Simulation summary

According to transition-state theory on ωB97M-V//r2SCAN+rVV10, HfCl4 adsorbed on a full inhibitor layer of 1,2,4-triazole (bound by triazole + NH2* → C2H2N3* + NH3; 3.4 per nm²) on a-Si3N4 surface bearing 4.3 NH2 groups and 4.3 NH groups per nm² (1.16 nm² cell, gas at 10 Pa) (remark: not checked against measurements; one patch of a glass that a learned potential made; the slab has a lower form; with estimated vibrations) has a log10(θ) at adsorption-desorption equilibrium for the intact molecule, 250 °C, reactions ignored of 0.0.

At the transition-state theory on HSE06-D3(BJ)//r2SCAN+rVV10 level, Si3H8 adsorbed on non-crystalline SiO2 with 4.1 surface OH groups per square nanometer (1.45 nm² cell, gas at 10 Pa) (remark: not checked against measurements; one patch of a glass that a learned potential made; the slab has a lower form) shows a log10(θ) at adsorption-desorption equilibrium for the intact molecule, 250 °C, reactions ignored of -5.7.

According to transition-state theory on optB88-vdW//r2SCAN+rVV10, SiH2I2 adsorbed on a full inhibitor layer of (dimethylamino)trimethylsilane (bound by SiMe3(NMe2) → SiC5H14N* + ½ H2; 2.0 per nm²) on bare W(110) slab (1.48 nm² cell, gas at 10 Pa) (remark: not checked against measurements; with estimated vibrations) has a log10(θ) at adsorption-desorption equilibrium for the intact molecule, 400 °C, reactions ignored of -9.7.

At the transition-state theory on optB88-vdW//r2SCAN+rVV10 level, trimethylaluminium adsorbed on a full inhibitor layer of (dimethylamino)trimethylsilane (bound by SiMe3(NMe2) → SiC5H14N* + ½ H2; 1.9 per nm²) on bare Ru(0001) (1.57 nm² cell, gas at 10 Pa) (remark: not checked against measurements; the inhibitors move aside, over an unknown barrier; with estimated vibrations) shows a log10(θ) at adsorption-desorption equilibrium for the intact molecule, 250 °C, reactions ignored of -6.1.

According to transition-state theory on optB88-vdW//r2SCAN+rVV10, tricarbonyl(trimethylenemethane)ruthenium adsorbed on a full inhibitor layer of methanethiol (bound by MeSH → CH3S* + ½ H2; 6.2 per nm²) on TiN (100), bare (1.78 nm² cell, gas at 10 Pa) (remark: not checked against measurements; with estimated vibrations) has a log10(θ) at adsorption-desorption equilibrium for the intact molecule, 250 °C, reactions ignored of -9.0.

At the transition-state theory on r2SCAN+rVV10 level, MoCl5 adsorbed on a full inhibitor layer of 1-octanethiol (bound by OctSH → C8H17S* + ½ H2; 5.9 per nm²), less one molecule per cell, on bare Mo(110) slab (1.54 nm² cell, gas at 10 Pa) (remark: not checked against measurements; each molecule is taken to wait as the bound ion; it binds more strongly between the inhibitors; the adsorbed precursor is ionized, so this holds only at about one per cell; the reference layer relaxed to a lower form; with estimated vibrations) shows a log10(θ) at adsorption-desorption equilibrium for the intact molecule, 400 °C, reactions ignored of -2.1.

According to transition-state theory on optB88-vdW//r2SCAN+rVV10, dichlorobis(cyclopentadienyl)hafnium adsorbed on a full inhibitor layer of acetic acid (bound by AcOH + OH* → C2H3O2* + H2O; 6.7 per nm²) on non-crystalline HfO2 with 6.7 surface OH groups per square nanometer (1.19 nm² cell, gas at 10 Pa) (remark: not checked against measurements; one patch of a glass that a learned potential made; with estimated vibrations) has a log10(θ) at adsorption-desorption equilibrium for the intact molecule, 250 °C, reactions ignored of -3.7.

According to transition-state theory on rev-vdW-DF2//r2SCAN+rVV10, bis(tert-butylimido)bis(dimethylamido)molybdenum adsorbed on a full inhibitor layer of aniline (bound by aniline + OH* → C6H6N* + H2O; 4.5 per nm²) on non-crystalline Al2O3 with 7.2 surface OH groups per square nanometer (1.11 nm² cell, gas at 10 Pa) (remark: not checked against measurements; crowded by its periodic images; one patch of a glass that a learned potential made; the slab has a lower form; with estimated vibrations) has a log10(θ) at adsorption-desorption equilibrium for the intact molecule, 250 °C, reactions ignored of -9.7.

According to transition-state theory on optB88-vdW//r2SCAN+rVV10, C6H6 adsorbed on bare Cu(111) slab (0.88 nm² cell, gas at 10 Pa) (remark: not checked against measurements) has a log10(θ) at adsorption-desorption equilibrium for the intact molecule, 250 °C, reactions ignored of -5.3.